{"compound": "amorphous In-Ga-O with In:Ga = 1:2", "system": "O atom (bonded to 1 In and 1 Ga; 2.88 Å from the defect) at interstitial H (charge -1; as H on metal; nearest metals Ga at 1.6 Å, In at 1.9 Å, Ga at 2.9 Å, Ga at 3.3 Å and In at 3.6 Å)", "method": "HSE06 on r²SCAN geometries", "remark": "such values missed their lab check; a learned potential made the glass; usually not the lowest form at this charge", "¹⁷O quadrupole coupling constant (C_Q) [MHz]": -5.97}
{"compound": "amorphous multicomponent oxide with In, Ga and Zn cations in a mole ratio of 1:3:6", "system": "O atom (of a hydroxyl; neighbours Zn at 2.05 Å (which has 4 O), Zn at 2.06 Å (4 O), Zn at 2.09 Å (4 O); H at 1.005 Å; 1.0 Å from the defect) at interstitial H (charge +1; as a hydroxyl; nearest metals Zn at 2.3 Å, Zn at 2.4 Å, Zn at 2.8 Å, Zn at 2.9 Å and In at 2.9 Å)", "method": "r²SCAN", "remark": "such values missed their lab check; a learned potential made the glass", "¹⁷O quadrupole coupling constant (C_Q) [MHz]": 4.79, "asymmetry parameter η of the electric field gradient tensor": 0.75}
{"compound": "amorphous In-Ga-Zn oxide (In:Ga:Zn = 3:2:1)", "system": "O atom (bonded to 3 In and 1 Ga; 2.69 Å from the defect) at an O vacancy (charge 0; the missing O was bonded to 1 In, 2 Ga and 1 Zn; nearest metals In at 1.6 Å, Ga at 1.6 Å, Ga at 2.7 Å, Zn at 3.1 Å and Ga at 3.2 Å)", "method": "HSE06 on r²SCAN geometries", "remark": "such values missed their lab check; a learned potential made the glass; the structure isn't a minimum in HSE06", "¹⁷O quadrupole coupling constant (C_Q) [MHz]": 1.59}
{"compound": "amorphous In-Zn-O with In:Zn = 1:3", "system": "O atom (bonded to 4 Zn; 2.54 Å from the defect) at an O vacancy with one H 3.7 Å away (charge -1; as H on metal; the missing O was bonded to 4 Zn; the metals nearest to the vacant site are Zn at 1.3 Å, Zn at 1.7 Å, Zn at 1.7 Å, Zn at 2.8 Å and In at 3.3 Å)", "method": "r²SCAN", "remark": "such values missed their lab check; a learned potential made the glass; it may ionize in a larger cell; metals trap two of the electrons, and in HSE06 such forms are almost never as stable as charge +1; includes a lasting rearrangement of the glass", "¹⁷O quadrupole coupling constant (C_Q) [MHz]": -1.74, "asymmetry parameter η of the electric field gradient tensor": 0.49}
{"compound": "amorphous InGaZnO4", "system": "O atom (bonded to 2 In and 1 Ga; 3.30 Å from the defect) at an O vacancy with one H 4.1 Å away (charge -1; as H on metal; the missing O was bonded to 2 Ga and 1 Zn; the metals nearest to the vacant site are In at 2.0 Å, In at 2.1 Å, In at 2.4 Å, Ga at 2.8 Å and Ga at 3.5 Å)", "method": "HSE06 on r²SCAN geometries", "remark": "such values missed their lab check; a learned potential made the glass; it may ionize in a larger cell; metals trap two of the electrons, and in HSE06 such forms are almost never as stable as charge +1", "¹⁷O quadrupole coupling constant (C_Q) [MHz]": 5.55}
{"compound": "amorphous In-Zn-O with In:Zn = 1:5", "system": "O atom (bonded to 2 In and 1 Zn; 3.19 Å from the defect) at an O vacancy holding two H (charge 0; as two H on metals; the missing O was bonded to 2 In and 2 Zn; nearest metals Zn at 1.9 Å, In at 2.2 Å, In at 2.5 Å, Zn at 2.7 Å and Zn at 3.6 Å)", "method": "LAK on r²SCAN geometries", "remark": "such values missed their lab check; a learned potential made the glass", "¹⁷O quadrupole coupling constant (C_Q) [MHz]": 4.66}
{"compound": "amorphous In-Zn-O with In:Zn = 5:1", "system": "O atom (bonded to 1 In and 3 Zn; 3.23 Å from the defect) at an O vacancy (charge 0; the missing O was bonded to 1 In and 2 Zn; nearest metals Zn at 1.6 Å, Zn at 1.6 Å, In at 1.8 Å, In at 3.1 Å and In at 3.6 Å)", "method": "r²SCAN", "remark": "such values missed their lab check; a learned potential made the glass", "¹⁷O quadrupole coupling constant (C_Q) [MHz]": 3.03, "asymmetry parameter η of the electric field gradient tensor": 0.33}
{"compound": "amorphous Ga-Zn oxide (Ga:Zn = 1:5)", "system": "O atom (bonded to 1 Ga and 2 Zn; 2.78 Å from the defect) at interstitial H (charge -1; as H on metal; nearest metals Zn at 1.7 Å, Zn at 1.7 Å, Ga at 2.9 Å, Zn at 3.2 Å and Zn at 3.2 Å)", "method": "r²SCAN", "remark": "such values missed their lab check; a learned potential made the glass; usually not the lowest form at this charge", "¹⁷O quadrupole coupling constant (C_Q) [MHz]": 3.58, "asymmetry parameter η of the electric field gradient tensor": 0.87}
{"compound": "amorphous multicomponent oxide with In, Ga and Zn cations in a mole ratio of 3:1:1", "system": "O atom (bonded to 3 In and 1 Ga; 3.28 Å from the defect) at interstitial H (charge -1; as H on metal; nearest metals In at 1.9 Å, In at 2.0 Å, Zn at 2.7 Å, Ga at 2.9 Å and In at 3.4 Å)", "method": "HSE06 on r²SCAN geometries", "remark": "such values missed their lab check; a learned potential made the glass; usually not the lowest form at this charge", "¹⁷O quadrupole coupling constant (C_Q) [MHz]": 3.93}
{"compound": "amorphous In-Ga oxide (In:Ga = 2:1)", "system": "O atom (bonded to 3 In and 1 Ga; 3.87 Å from the defect) at interstitial H (charge +1; as a hydroxyl; nearest metals In at 2.6 Å, In at 2.8 Å, In at 2.8 Å, Ga at 3.3 Å and In at 3.6 Å)", "method": "LAK on r²SCAN geometries", "remark": "such values missed their lab check; a learned potential made the glass; the sign means little, as η is near 1", "¹⁷O quadrupole coupling constant (C_Q) [MHz]": -3.12}
{"compound": "amorphous Ga-Zn-O with Ga:Zn = 1:2", "system": "O atom (bonded to 2 Ga and 1 Zn; 3.98 Å from the defect) at an O vacancy (charge +2; the missing O was bonded to 2 Ga and 1 Zn; nearest metals Zn at 2.8 Å, Ga at 2.9 Å, Ga at 3.0 Å, Zn at 3.0 Å and Ga at 3.3 Å)", "method": "HSE06 on r²SCAN geometries", "remark": "such values missed their lab check; a learned potential made the glass; includes a lasting rearrangement of the glass", "¹⁷O quadrupole coupling constant (C_Q) [MHz]": 5.82}
{"compound": "amorphous Ga-Zn oxide (Ga:Zn = 5:1)", "system": "O atom (bonded to 2 Ga and 1 Zn at 1.78 to 2.32 Å), defect-free, quenched sample 5", "method": "r²SCAN with semicore states", "remark": "such values missed their lab check; a learned potential made the glass", "¹⁷O quadrupole coupling constant (C_Q) [MHz]": 5.33}
{"compound": "amorphous In-Zn-O with In:Zn = 1:1", "system": "O atom (bonded to 3 In at 2.11 to 2.14 Å), non-defective cell, melt-quench realization 6", "method": "LAK on r²SCAN geometries", "remark": "such values missed their lab check; a learned potential made the glass", "¹⁷O quadrupole coupling constant (C_Q) [MHz]": 3.73}
{"compound": "amorphous In-Zn oxide (In:Zn = 2:1)", "system": "O atom (bonded to 3 In and 1 Zn; 2.47 Å from the defect) at an O vacancy with one H 3.3 Å away (charge -1; as H on metal; the missing O was bonded to 3 In and 1 Zn; the metals nearest to the vacant site are In at 1.8 Å, In at 1.9 Å, In at 2.0 Å, In at 3.4 Å and In at 3.5 Å)", "method": "LAK on r²SCAN geometries", "remark": "such values missed their lab check; a learned potential made the glass; metals trap two of the electrons, and in HSE06 such forms are almost never as stable as charge +1", "¹⁷O quadrupole coupling constant (C_Q) [MHz]": 3.33}
{"compound": "amorphous In-Ga-Zn oxide (In:Ga:Zn = 1:4:1)", "system": "O atom (bonded to 1 In and 2 Ga; 3.46 Å from the defect) at interstitial H (charge -1; as a hydroxyl; nearest metals Ga at 2.5 Å, Ga at 2.6 Å, In at 2.8 Å, Ga at 2.8 Å and Ga at 3.6 Å)", "method": "LAK on r²SCAN geometries", "remark": "such values missed their lab check; a learned potential made the glass; metals trap two of the electrons, and in HSE06 such forms are almost never as stable as charge +1", "¹⁷O quadrupole coupling constant (C_Q) [MHz]": 4.18}
{"compound": "amorphous In-Ga-Zn oxide (In:Ga:Zn = 2:3:1)", "system": "O atom (neighbours Ga at 1.93 Å (which has 5 O), Zn at 1.98 Å (4 O), In at 2.14 Å (6 O); 3.54 Å from the defect) at an O vacancy with one H 2.0 Å away (charge -1; as H on metal; the missing O was bonded to 1 In and 2 Ga; the metals nearest to the vacant site are In at 1.5 Å, Ga at 2.0 Å, Ga at 2.6 Å, Zn at 3.3 Å and Ga at 3.4 Å)", "method": "HSE06 on r²SCAN geometries", "remark": "such values missed their lab check; a learned potential made the glass; it may ionize in a larger cell; metals trap two of the electrons, and in HSE06 such forms are almost never as stable as charge +1", "¹⁷O quadrupole coupling constant (C_Q) [MHz]": -3.53, "asymmetry parameter η of the electric field gradient tensor": 0.35}